SevenNet-0 (machine-learned potential) predicts that Ni9ScY2 [R-3m, No. 166] has a bulk modulus B of 143 GPa. MACE-MPA-0 (machine-learned potential) gives Hg2Zn6S7Se [P3m1] a bulk modulus B of 61 GPa. GFN1-xTB (tight binding) predicts that Cu8Au [I4/mmm, No. 139] has a bulk modulus B of 80 GPa. SevenNet-0 (machine-learned potential) predicts that FeRhSr2Ge2 [P-4m2, No. 115] has a bulk modulus B of 39 GPa. r2SCAN predicts that NbAs2 [C2/m, No. 12] (initial structure: C2/m) has a bulk modulus B of 135 GPa. PET-MAD-S 1.6 (machine-learned potential) predicts that IrS2 [Pa-3] has a bulk modulus B of 145 GPa. PBEsol predicts that full-Heusler AlCo2Mn has a bulk modulus B of 215 GPa. PBEsol predicts that Al3Ga3P4Sb2 [P3m1, No. 156] has a bulk modulus B of 69 GPa. PBEsol gives BiHf2As [R-3m, No. 166] a bulk modulus B of 108 GPa. LDA gives NaSe [Cmce, No. 64] (remark: doubtful: it relaxed to a cell whose proportions differ from the given one's by over 8%) a bulk modulus B of 31 GPa. HSE06 gives HgPbBaO2Cl2 [Cm, No. 8] a bulk modulus B of 31 GPa. MACE-MPA-0 (machine-learned potential) gives Sr2CuAuIn4 [Amm2] a bulk modulus B of 40 GPa. LDA+SOC predicts that hexagonal Y2O3 [P-3m1, No. 164] has a bulk modulus B of 163 GPa. Experiment gives Y2O3 (Ia-3) a bulk modulus of 145 GPa. MACE-MPA-0 (machine-learned potential) predicts that Rh4ZrMg2Ge [P4/mmm, No. 123] has a bulk modulus B of 163 GPa. PBEsol gives Al3AgCd4 [P4/mmm, No. 123] a bulk modulus B of 73 GPa. PBEsol predicts that SnIn2PbO6 [R-3, No. 148] has a bulk modulus B of 96 GPa. PET-OMAD-S (machine-learned potential) predicts that ScBi [P213] has a bulk modulus B of 67 GPa. MACE-MPA-0 (machine-learned potential) gives Ni7Pd [P-6m2, No. 187] a bulk modulus B of 195 GPa. PBEsol predicts that MoHf3C4 [I4/mmm, No. 139] has a bulk modulus B of 274 GPa. PBEsol predicts that AlRh2Ta [P4/mmm, No. 123] has a bulk modulus B of 238 GPa. WC gives AlNiGe [F-43m, No. 216] a bulk modulus B of 132 GPa. EAM (force field) predicts that Cu5PdNi2 [I4/mmm] has a bulk modulus B of 123 GPa. PET-OMat-S (machine-learned potential) predicts that HfZnO3 [R3c, No. 161] has a bulk modulus B of 157 GPa. SevenNet-0 (machine-learned potential) predicts that Sc3AsSeS [Imm2, No. 44] has a bulk modulus B of 80 GPa. SevenNet-0 (machine-learned potential) predicts that Ir2Nb [Cmcm, No. 63] (remark: doubtful: it relaxed to a cell whose proportions differ from the given one's by over 8%) has a bulk modulus B of 284 GPa. PBEsol gives Pb2SrTe3 [P-3m1, No. 164] a bulk modulus B of 42 GPa. PET-MAD-S 1.6 (machine-learned potential) gives CdIr2Sc [Fm-3m, No. 225] a bulk modulus B of 173 GPa. PBEsol gives Mg6Cr [Fm-3m, No. 225] (remark: not the ground state) a bulk modulus B of 38 GPa. r2SCAN gives CoPtZrHf [F-43m, No. 216] a bulk modulus B of 163 GPa. PET-OMAD-S (machine-learned potential) gives Sn2Ge5Se7 [R-3m, No. 166] a bulk modulus B of 61 GPa. MACE-MPA-0 (machine-learned potential) predicts that Al3Cu2Pd [P4/mmm, No. 123] has a bulk modulus B of 128 GPa. PBEsol predicts that AlGa4Ir [I4/mcm, No. 140] has a bulk modulus B of 110 GPa.